According to HSE12s, Cu2Sr2SiGe3 (#6) (remark: doubtful: it includes the strain energy of another functional's geometry) has an enthalpy of mixing ΔH_mix from the Cmcm end members SrCuSi2 and SrCuGe2 of -2.734 meV per atom.